Calculated properties

r²SCAN run on amorphous InGaZnO4, Ga atom (neighbours O at 1.81, 1.88, 1.90 and 2.16 Å; nearest metal Zn at 2.98 Å; 2.13 Å from the defect) at an O vacancy with one H 3.5 Å away (charge 0; as H on metal; the missing O was bonded to 1 In, 1 Ga and 2 Zn; the metals nearest to the vacant site are Zn at 1.6 Å, Ga at 2.1 Å, Zn at 2.2 Å, Zn at 2.2 Å and Zn at 3.6 Å) (remark: a learned potential made the glass; this form is never the stable one in HSE06) finished: N_s↑ − N_s↓ in the atom's PAW sphere = 0.012 electrons, n_p↑ − n_p↓ within the atomic PAW sphere = 0.042 electrons, spin-up minus spin-down d occupation in the atom's PAW sphere = 0.014 electrons